Calculated properties

HgCl2 [Pnma] | r²SCAN+rVV10 | net magnetization 0.00 μB per atom
BaPdBr6 [R-3] | DFT-r2SCAN | net magnetization 0.00 μB per atom